First-principles data

Compound & Space group & System & Functional & Displacement d_max of the most displaced host atom [angstrom] \\
\hline
ZnTiSc2N & P4/mmm & neutral H_{i}, 30-atom cell & DFT-r2SCAN & 0.067 \\